crystal; system; theory; remark; phonon thermal conductivity degradation (T = 300 K) [%]; extra thermal resistivity at T = 300 K [m K/kW]
4H-silicon carbide; lithium substitutional on carbon (Li_C), 4H structure, lithium relaxes away from the quasi-cubic carbon site to resemble an interstitial next to a vacancy, net charge +3, 1 × 10^20 defects/cm^3, ignoring scattering by free carriers, mean over all directions; HSE06 (partly with r2SCAN force constants) + T-matrix and Boltzmann transport; "the same calculation in r2SCAN missed its lab check on dopants that give free carriers; the defect's scattering is probably a little low; from a small supercell, whose images affect the defect strongly"; 63; 3.6